Computed values

compound & space group & method & states at the Fermi level [per eV per atom] \\
\hline
HfPd9Al2 & P4/mmm & r2SCAN & 0.54 \\
ordered CaPd$_{2}$Ge$_{0.5}$Si$_{0.5}$ & P$\bar{3}$m1 & r2SCAN & 0.50 \\